Simulation summary

When F6InKTl2 (I4/m) is calculated with r²SCAN, the EFG V_zz (K) is -0.032 ×10²¹ V/m², the η_Q(K) is 0.00, the size of the K NMR quadrupolar coupling C_Q is 0.047 MHz, the highest K NQR frequency is 0.024 MHz, the EFG V_zz (Tl) is -9.17 ×10²¹ V/m² and the η_Q(Tl) is 0.00.
When Br2CeCs2I4 (C2/m) is calculated with r²SCAN+rVV10, the EFG V_zz (I) is 9.48 ×10²¹ V/m², the η_Q(I) is 0.42, the size of the I NMR quadrupolar coupling C_Q is 158 MHz, the highest I NQR frequency is 45.8 MHz, the EFG V_zz (Br) is 4.75 ×10²¹ V/m² and the η_Q(Br) is 0.33.
We ran r²SCAN on Rh3GaAl2 (P4/mmm) and found that its EFG V_zz (Ga) is -0.86 ×10²¹ V/m², its η_Q(Ga) is 0.00, its size of the Ga NMR quadrupolar coupling C_Q is 3.56 MHz, its highest Ga NQR frequency is 1.78 MHz, its EFG V_zz (Al) is 0.15 ×10²¹ V/m² and its η_Q(Al) is 0.00.
We ran r²SCAN on Ge3La2PtRh4 (P-4m2) and found that its EFG V_zz (La) is 3.44 ×10²¹ V/m², its η_Q(La) is 0.49, its size of the La NMR quadrupolar coupling C_Q is 17.1 MHz and its highest La NQR frequency is 3.58 MHz.
When Fe13Ge3 (Pm-3m) is calculated with r²SCAN, the EFG V_zz (Ge) is -1.06 ×10²¹ V/m², the η_Q(Ge) is 0.00, the size of the Ge NMR quadrupolar coupling C_Q is 5.00 MHz and the highest Ge NQR frequency is 0.834 MHz.
When Ga8Ni4Sc (I4/mmm) is calculated with r²SCAN, the EFG V_zz (Sc) is 1.68 ×10²¹ V/m², the η_Q(Sc) is 0.00, the size of the Sc NMR quadrupolar coupling C_Q is 8.93 MHz, the highest Sc NQR frequency is 1.91 MHz, the EFG V_zz (Ni) is -2.74 ×10²¹ V/m² and the η_Q(Ni) is 0.10.
We ran r²SCAN+rVV10 on BiBr4Rb (C2/c) and found that its EFG V_zz (Rb) is -2.41 ×10²¹ V/m², its η_Q(Rb) is 0.29, its size of the Rb NMR quadrupolar coupling C_Q is 7.78 MHz, its highest Rb NQR frequency is 3.94 MHz, its EFG V_zz (Bi) is 3.79 ×10²¹ V/m² and its η_Q(Bi) is 0.06.
We ran r²SCAN on C2La2S (C2/c) and found that its EFG V_zz (S) is 0.39 ×10²¹ V/m², its η_Q(S) is 0.79, its size of the S NMR quadrupolar coupling C_Q is 0.649 MHz and its highest S NQR frequency is 0.356 MHz.
We ran r²SCAN on Ag3AlBa2 (Fmmm) and found that its EFG V_zz (Al) is 1.10 ×10²¹ V/m², its η_Q(Al) is 0.22, its size of the Al NMR quadrupolar coupling C_Q is 3.91 MHz and its highest Al NQR frequency is 1.16 MHz.
We ran r²SCAN+U+rVV10 on NaCuNpBr6 (P-31c) and found that its EFG V_zz (Na) is -0.094 ×10²¹ V/m², its η_Q(Na) is 0.00, its size of the Na NMR quadrupolar coupling C_Q is 0.238 MHz, its highest Na NQR frequency is 0.119 MHz, its EFG V_zz (Cu) is 0.27 ×10²¹ V/m² and its η_Q(Cu) is 0.00.
We ran r²SCAN on Ba2Ag4ZnIn3 (P-4m2) and found that its EFG V_zz (Ba) is -1.91 ×10²¹ V/m², its η_Q(Ba) is 0.49, its size of the Ba NMR quadrupolar coupling C_Q is 10.9 MHz, its highest Ba NQR frequency is 5.66 MHz, its EFG V_zz (Zn) is 4.48 ×10²¹ V/m² and its η_Q(Zn) is 0.00.
When CeRh2Sn (Amm2) is calculated with r²SCAN, the EFG V_zz (Sn) is 10.7 ×10²¹ V/m² and the η_Q(Sn) is 0.57.
When MgO12P3TiW (Cc) is calculated with r²SCAN+U, the EFG V_zz (Mg) is -0.84 ×10²¹ V/m², the η_Q(Mg) is 0.33, the size of the Mg NMR quadrupolar coupling C_Q is 4.05 MHz, the highest Mg NQR frequency is 1.19 MHz, the EFG V_zz (Ti) is -8.51 ×10²¹ V/m² and the η_Q(Ti) is 0.43.
When BiCaO5P (P-1) is calculated with r²SCAN, the EFG V_zz (Ca) is -1.73 ×10²¹ V/m², the η_Q(Ca) is 0.58, the size of the Ca NMR quadrupolar coupling C_Q is 1.70 MHz, the highest Ca NQR frequency is 0.352 MHz, the EFG V_zz (Bi) is -79.6 ×10²¹ V/m² and the η_Q(Bi) is 0.36.
We ran r²SCAN+U on MgAm2VO6 (C2/m) and found that its EFG V_zz (Mg) is 0.58 ×10²¹ V/m², its η_Q(Mg) is 0.89, its size of the Mg NMR quadrupolar coupling C_Q is 2.80 MHz, its highest Mg NQR frequency is 0.753 MHz, its EFG V_zz (V) is 4.77 ×10²¹ V/m² and its η_Q(V) is 0.67.
We ran r²SCAN on MgNi4Sc (F-43m) and found that its EFG V_zz (Sc) is 0.00 ×10²¹ V/m², its EFG V_zz (Mg) is 0.00 ×10²¹ V/m², its EFG V_zz (Ni) is -2.51 ×10²¹ V/m², its η_Q(Ni) is 0.00, its size of the Ni NMR quadrupolar coupling C_Q is 9.82 MHz and its highest Ni NQR frequency is 4.91 MHz.
We ran r²SCAN on Mg3Pb2Ra (C2/m) and found that its EFG V_zz (Ra) is -6.50 ×10²¹ V/m² and its η_Q(Ra) is 0.96.
We ran r²SCAN+U on CaFeO6SnSr (F-43m) and found that its EFG V_zz (Sr) is 0.00 ×10²¹ V/m², its EFG V_zz (Ca) is 0.00 ×10²¹ V/m², its EFG V_zz (Fe) is 0.00 ×10²¹ V/m², its EFG V_zz (Sn) is 0.00 ×10²¹ V/m², its EFG V_zz (O) is 10.8 ×10²¹ V/m² and its η_Q(O) is 0.12.
When ordered HfTa0.5Nb0.5Ge (Immm) is calculated with r²SCAN, the EFG V_zz (Hf) is -18.2 ×10²¹ V/m², the η_Q(Hf) is 0.01, the size of the Hf NMR quadrupolar coupling C_Q is 1487 MHz, the highest Hf NQR frequency is 319 MHz, the EFG V_zz (Ta) is -11.0 ×10²¹ V/m² and the η_Q(Ta) is 0.45.
When In2TlZr3 (P4/mmm) is calculated with r²SCAN, the EFG V_zz (Tl) is -37.9 ×10²¹ V/m², the η_Q(Tl) is 0.00, the EFG V_zz (In) is -14.7 ×10²¹ V/m², the η_Q(In) is 0.00, the size of the In NMR quadrupolar coupling C_Q is 274 MHz and the highest In NQR frequency is 45.7 MHz.
We ran r²SCAN on As5Zn6 (R-3c) and found that its EFG V_zz (Zn) is -4.06 ×10²¹ V/m², its η_Q(Zn) is 0.18, its size of the Zn NMR quadrupolar coupling C_Q is 12.0 MHz and its highest Zn NQR frequency is 3.57 MHz.
We ran r²SCAN+rVV10 on As2BaNa (Pnma) and found that its EFG V_zz (Na) is 1.07 ×10²¹ V/m², its η_Q(Na) is 0.93, its size of the Na NMR quadrupolar coupling C_Q is 2.68 MHz, its highest Na NQR frequency is 1.52 MHz, its EFG V_zz (Ba) is 6.50 ×10²¹ V/m² and its η_Q(Ba) is 0.78.
When BNb2Sb (P63/mmc) is calculated with r²SCAN, the EFG V_zz (Nb) is 0.71 ×10²¹ V/m², the η_Q(Nb) is 0.00, the size of the Nb NMR quadrupolar coupling C_Q is 5.46 MHz, the highest Nb NQR frequency is 0.911 MHz, the EFG V_zz (B) is -0.01 ×10²¹ V/m² and the EFG V_zz (Sb) is -15.5 ×10²¹ V/m².
When Ba3MgSn2 (Ibam) is calculated with r²SCAN, the EFG V_zz (Mg) is 0.22 ×10²¹ V/m², the η_Q(Mg) is 0.02, the size of the Mg NMR quadrupolar coupling C_Q is 1.04 MHz, the highest Mg NQR frequency is 0.311 MHz, the EFG V_zz (Sn) is 10.3 ×10²¹ V/m² and the η_Q(Sn) is 0.75.
We ran r²SCAN on Eu3LiO4 (Pnma) and found that its EFG V_zz (Li) is -0.05 ×10²¹ V/m², its η_Q(Li) is 0.02, its size of the Li NMR quadrupolar coupling C_Q is 0.050 MHz and its highest Li NQR frequency is 0.025 MHz.
We ran r²SCAN+U on Cl2F4MoRb2 (C2/m) and found that its EFG V_zz (F) is 7.55 ×10²¹ V/m² and its η_Q(F) is 0.71.
We ran r²SCAN on Sr2SeF2 (I4/mmm) and found that its EFG V_zz (Sr) is 1.82 ×10²¹ V/m², its η_Q(Sr) is 0.00, its size of the Sr NMR quadrupolar coupling C_Q is 13.4 MHz, its highest Sr NQR frequency is 2.23 MHz, its EFG V_zz (Se) is 0.61 ×10²¹ V/m² and its η_Q(Se) is 0.00.
We ran r²SCAN on PtYZn2 (Cmcm) and found that its EFG V_zz (Y) is 6.50 ×10²¹ V/m², its η_Q(Y) is 0.66, its EFG V_zz (Zn) is 2.55 ×10²¹ V/m², its η_Q(Zn) is 0.78, its size of the Zn NMR quadrupolar coupling C_Q is 7.52 MHz and its highest Zn NQR frequency is 2.06 MHz.
When AgMgRbS2 (Cmme) is calculated with r²SCAN+rVV10, the EFG V_zz (Rb) is -0.35 ×10²¹ V/m², the η_Q(Rb) is 0.66, the size of the Rb NMR quadrupolar coupling C_Q is 1.12 MHz, the highest Rb NQR frequency is 0.597 MHz, the EFG V_zz (Ag) is -23.2 ×10²¹ V/m² and the η_Q(Ag) is 0.38.
When Al7La2Rh (P-4m2) is calculated with r²SCAN, the EFG V_zz (La) is 3.08 ×10²¹ V/m², the η_Q(La) is 0.73, the size of the La NMR quadrupolar coupling C_Q is 15.3 MHz, the highest La NQR frequency is 3.10 MHz, the EFG V_zz (Rh) is -3.15 ×10²¹ V/m² and the η_Q(Rh) is 0.00.
When AlGaLaPt2 (P4/nmm) is calculated with r²SCAN, the EFG V_zz (La) is 5.63 ×10²¹ V/m², the η_Q(La) is 0.00, the size of the La NMR quadrupolar coupling C_Q is 28.0 MHz, the highest La NQR frequency is 6.01 MHz, the EFG V_zz (Ga) is -2.00 ×10²¹ V/m² and the η_Q(Ga) is 0.00.
We ran r²SCAN on RhSi2Sr (Cmcm) and found that its EFG V_zz (Si) is 2.87 ×10²¹ V/m² and its η_Q(Si) is 0.40.